Simulation summary

We ran DFT-PBEsol on VWCN [#156] (+0.8% uniaxial deformation along [1-100]) and found that its density of states within about 0.2 eV of the Fermi energy is 0.549 states/eV per atom, its total energy per atom referenced to zero strain is 0.787 meV/atom and its uniaxial stress σ (positive in tension) is 3.232 GPa.

We ran BEEF-vdW on V3NiS6 [#148] (remark: doubtful) and found that its density of states within about 0.2 eV of the Fermi energy is 0.782 states/eV per atom, its degree of spin polarisation around EF is 92.52 % and its maximum site-projected spin moment is 1.351 μ_B.

We ran DFT-PBEsol on Zr2CoNi3Ge3 [#38] (+2% (001) biaxial strain) and found that its density of states within about 0.2 eV of the Fermi energy is 0.731 states/eV per atom, its total energy per atom referenced to zero strain is 11.68 meV/atom and its average in-plane normal stress (+ tensile, − compressive) is 6.433 GPa.

When BaMgCu2P2 [#164] (-1.5% (10-10) biaxial strain) is calculated with v2-sregTM, the density of states within about 0.2 eV of the Fermi energy is 0.099 states/eV per atom.

We ran r2SCAN+SOC on V2NbGa2 [P4/mbm] (-2.4% uniaxial strain along [110]) and found that its density of states within about 0.2 eV of the Fermi energy is 0.470 states/eV per atom.

When MgCoNi2B [P4/mmm] is calculated with r2SCAN+SOC (remark: doubtful: the average over energy may be far from the value at the Fermi level itself, and can even change the other way), the density of states within about 0.2 eV of the Fermi energy is 0.368 states/eV per atom.

When Zr5TaSi4 [#83] (-1.2% (001) biaxial strain) is calculated with DFT-PBEsol, the density of states within about 0.2 eV of the Fermi energy is 0.610 states/eV per atom, the total energy per atom referenced to zero strain is 4.930 meV/atom and the average in-plane normal stress (+ tensile, − compressive) is -3.781 GPa.

We ran DFT (LDA) on MnRu2PtNi4 [#123] and found that its density of states within about 0.2 eV of the Fermi energy is 1.430 states/eV per atom, its degree of spin polarisation around EF is 11.86 %, its Voigt–Reuss–Hill shear modulus is 123.0 GPa, its E_Hill is 320.9 GPa, its elastic constant C11 is 395.0 GPa and its elastic constant C12 is 214.3 GPa.

When SrPtCuGe2 [#119] is calculated with OFR2, the density of states within about 0.2 eV of the Fermi energy is 0.482 states/eV per atom.

We ran MS-PBEl on NiV2S6 [C2/m] and found that its density of states within about 0.2 eV of the Fermi energy is 0.555 states/eV per atom.

We ran optB88-vdW on Zr6CrAs2 [#189] (under an applied pressure of 5 GPa) and found that its density of states within about 0.2 eV of the Fermi energy is 0.815 states/eV per atom.

When Rh [Fm-3m] (-1.2% uniaxial strain along [111]) is calculated with DFT-PBEsol, the density of states within about 0.2 eV of the Fermi energy is 1.276 states/eV per atom, the mean Fermi velocity ⟨vF⟩ is 6.224 10⁵ m/s, the total energy per atom referenced to zero strain is 3.474 meV/atom and the uniaxial stress σ (positive in tension) is -6.590 GPa.